Compound & Symmetry & Case & Method & Remark & Work function φ [eV] \\
\hline
VCr₇ (100) surface & I4/mmm & 4.0 Å thick & r2SCAN & - & 4.7 \\
NaCl-type YS (001) surface & - & 13.6 Å thick & mBEEF & doubtful & 2.5 \\